First-principles data

According to r2SCAN+rVV10 on rescaled PBEsol geometries, adsorbed atomic Cl on the (111) surface of cubic cobalt (space group Fm-3m) (unreconstructed, with the B step (close-packed, with a triangular microfacet), on the vicinal (332) surface with terraces 11.3 Å wide, one Cl per 7.3 Å of step, with Cl in the terrace's middle, in an fcc hollow, bonded to 3 Co of the terrace) (remark: not checked against measurements) has an energy relative to the most stable terrace site of 0.09 eV.